ωB97X-D3(BJ) run on transition state of the gas-phase silylation Rh(acac)(cod) + Si2H6 → Rh(SiH3)(cod) + SiH3OC(CH3)(CHC(CH3)(O)), singlet path, step 1 of 2; acac: acetylacetonate, cod: 1,5-cyclooctadiene finished: scissile Rh–O bond distance = 2.05 Å, Rh-O Mayer bond order (bond broken by the reaction) = 0.69, breaking Si–Si bond length = 2.38 Å, Si–Si Mayer bond order (breaking bond) = 0.84, Rh–Si distance (bond formed in the reaction) = 2.76 Å, rhodium-silicon bond order from Mayer analysis for the bond that the reaction forms = 0.26
ωB97X-D3(BJ) run on gaseous RhOBr2⁺, triplet, cation of: dibromooxorhodium finished: r(Rh-O) = 1.624 Å, center-to-ligand Rh-Br separation = 2.248 Å, ∠Br–Rh–Br = 116 deg, bromine–rhodium–oxygen angle = 122 deg
ωB97X-D3(BJ) run on gaseous Rh(thd)⁺, doublet, cation of: (2,2,6,6-tetramethyl-3,5-heptanedionato)rhodium finished: center-to-ligand Rh-O separation = 1.903 Å, ∠O–Rh–O = 98 deg
ωB97X-D3(BJ) run on gaseous Rh(hfac)⁺, doublet, cation of: (hexafluoroacetylacetonato)rhodium finished: center-to-ligand Rh-O separation = 1.915 Å, ∠O–Rh–O = 96 deg